Simulation summary

formula; space group; method; remark; energy of mixing ΔE_mix (reference states: RuCo4Al5 and RuCo4Si5, both in space group Cmmm) [meV/atom]
RuCo4Al2Si3; Amm2; DFT (r2SCAN); doubtful: it includes the strain energy of another functional's geometry; -84.41
RuCo4Al4Si; Amm2; DFT (r2SCAN); doubtful: it includes the strain energy of another functional's geometry; -30.34